According to r2SCAN, B-Nb2O5 (uniaxially strained by +1.6% along [010], zero transverse strain) has an electron effective mass m* of 1.21 m_0. When Nb2O5 (α) is measured, the electron mass is 4 m_e (oxygen-deficient, n-type, Seebeck effect).

According to PBE, a sheet of TiZr2S6 (+1.2% uniaxial strain in its plane, at right angles to a shortest lattice vector) has an E_vac − E_CBM of 5.5 eV.

At the PBEsol level, In4AlP5 (space group R3m) shows a hole effective mass mh* harmonically averaged over directions of 0.172 m_0.

At the r2SCAN level, Cu2InGaO4 (space group P2/m) (-2% uniaxial strain along [100]) shows an electron effective mass m* of 0.49 m_0.

According to HSE06@PBE, a sheet of GeSSe has a theoretical energy gap of 0.7 eV.

According to SevenNet-0 (machine-learned potential), Ba2TiPbO6 (space group P4/mmm) has a compression modulus of 118 GPa.

According to PBEsol, InGaAlP3 (space group P3m1) (+1% biaxial strain in the (0001) plane) has an E_strained − E_unstrained of 2.163 meV per atom and an average in-plane stress (σxx + σyy)/2 (tensile > 0) of 1.616 GPa.

At the PBE level, Ca3TiCAs2 (space group P-6m2) shows a formation energy from the elements of -0.4 eV atom⁻¹.

At the HSE06 level, Rb2AuInBr6 (space group Fm-3m) shows a theoretical energy gap of 0.0 eV.

At the PET-MAD-S 1.6 (machine-learned potential) level, InB3N4 (space group P3m1) shows a G_VRH of 140.7 GPa, a Hill Young's modulus EH of 355.2 GPa, a C11 of 401.4 GPa, a C12 of 84.26 GPa, a C13 of 192.0 GPa and a C33 of 615.2 GPa.

According to PBE, a 2D sheet of ScInTe3 (remark: without LO-TO splitting) has a top zone-centre optical mode of 228 cm-1.

According to PBE, KBiSn2O6 (space group Pmm2) has a formation energy from the elements of -1.5 eV atom⁻¹.

At the PET-OMAD-S+D3(BJ) (machine-learned potential) level, ordered Ga0.75Al0.25N (space group Pm) (under uniaxial strain of +1.2% in the [010] direction) shows an E_strained − E_unstrained of 1.384 meV per atom and an applied uniaxial stress (σ > 0 for tension) of 3.341 GPa.

According to PET-OMat-S (machine-learned potential), 3C-GaP (under uniaxial strain of -1% in the [110] direction) has an E_strained − E_unstrained of 0.899 meV per atom and an applied uniaxial stress (σ > 0 for tension) of -1.352 GPa.

At the PBE+U level, MgCr4O7 (space group C2/c) shows a formation energy from the elements of -2.2 eV atom⁻¹.

According to MACE-MPA-0 (machine-learned potential), alpha-Bi2O3 (space group P21/c) has a formation energy from the elements of -1.4 eV atom⁻¹. As measured, Bi2O3 (P21/c) has a formation enthalpy of -577 kJ/mol (298 K).

According to LDA, Zr2Ni2Ge3Si (space group Pm) (+5.4% shear deformation between [100] and [010]) has an electronic density of states near the Fermi level (within about 0.2 eV) of 0.322 states/eV per atom, an E_strained − E_unstrained of 6.322 meV per atom and a shearing stress of 2.521 GPa.

At the PBE level, spinel MgCo2O4 (starting from the Fd-3m phase) shows a calculated density of 5.031 g/cm3, a nearest-neighbor distance averaged over all atoms of 1.936 Å, a lattice parameter along the a axis of 8.165 Å and a shortest Co nearest-neighbor distance of 1.930 Å. Measurements on it find a = 8.13 Å (H1_1 (spinel type), diffraction).

According to PBEsol, MgNb3 (space group Pm-3n) (+1% isotropic strain within the (001) plane) has an electronic density of states near the Fermi level (within about 0.2 eV) of 1.369 states/eV per atom, an E_strained − E_unstrained of -0.773 meV per atom and an average in-plane stress (σxx + σyy)/2 (tensile > 0) of 0.382 GPa.

At the PBE+U level, Na4Tl2Cr2O7 (space group P2/c) shows a magnetization M of 0.3 μ_B/atom.

At the SevenNet-0 (machine-learned potential) level, NaLiTa2O6 (space group P4/mmm) shows a lowest ω_opt(Γ) (< 0 if imaginary) of -228.1 cm-1.

At the PBE level, Fe2CoPd2Ni3 (space group C2/m) (+1.6% isotropic strain within the (010) plane) shows an electronic density of states near the Fermi level (within about 0.2 eV) of 0.716 states/eV per atom, a spin polarisation of the electronic states near the Fermi level of -60.79 % and a largest single-site spin moment (m_max) of 2.976 μB.

According to PBEsol, CaZn2P2 (space group P-3m1) (uniaxially strained by -3% along [0001], zero transverse strain) has a lowest ω_opt(Γ) (< 0 if imaginary) of 95.19 cm-1.

At the GFN1-xTB (tight binding) level, WMoS2Se2 (space group P-6m2) (remark: doubtful: it relaxed to a cell whose proportions differ from the given one's by over 8%) shows an electron effective mass m* of 0.83 m_0.